First-principles data

1. ordered ZnGeTe0.25Se0.75 (P3m1): LDA (remark: doubtful: the cell and its end members may not have kept one structure) formation energy referenced to the P3m1 phases of ZnGeTe and ZnGeSe 10.17 meV/atom